Calculated properties

Crystal; System; Theory; Remark; Isotropic ¹³C hyperfine coupling a [MHz]; Axial ¹³C hyperfine coupling b (A∥ = a + 2b) [MHz]
4H-silicon carbide; nitrogen-vacancy pair (N_C–Vac_Si), 4H polytype, charge -1, spin 1, on the hexagonal site of C and the quasi-cubic site of Si, about Cs symmetry, nucleus: C with 3 Si at 1.82 to 1.83 Å, 3.31 Å from the atom with the most spin; r2SCAN on HSE06 geometries; in a test radical the isotropic part was over 25% off the all-electron value; 79.9; 21.3